Calculated properties

crystal, system, functional, remark, energy relative to the bulk rutile (P42/mnm) phase without strain [meV per cation], energy of the equally strained crystal that it was cut from relative to the bulk rutile (P42/mnm) phase without strain [meV per cation]
a free-standing (112) film of 6 cation layers cut from anatase (I41/amd) TiO2, "at -2% biaxial strain, bare", HSE06 on r2SCAN+rVV10 geometries, not checked against measurements; these methods wrongly put other TiO2 phases below rutile, 202.5, -72.5